crystal, space group, case, functional, result
tetragonal Pb3SeSnTe3, No. 123, -0.5% uniaxial strain along [110], DFT (PBEsol), E_strain 0.390 meV/atom; σ_uniaxial (tensile > 0) -0.691 GPa
InAl2N3, Cm, "+3% biaxial strain in the (010) plane, other dimensions held", SevenNet-l3i5 (machine-learned potential), E_strain 26.08 meV/atom; average in-plane stress (tensile positive) 10.65 GPa